1. Nb5MoMn4 [P4/mmm]: r2SCAN meta-GGA nearest neighbours (Nb–Mn) 2.65 Å, nearest neighbours (Nb–Mo) 2.73 Å